RhInBi (110) surface (F-43m), film thickness 11.4 Å by HSE06 hybrid DFT -> calculated band gap 0.00 eV
Cr2GaC (R-3m), neutral Ga-on-Cr antisite, 28-atom cell by r2SCAN meta-GGA (remark: doubtful) -> density of states within about 0.4 eV of the Fermi level 0.563 states/eV per atom, spin polarisation near the Fermi level 26.31 %, net spin moment of the cell 12.47 μB, largest spin moment on one atom 2.051 μB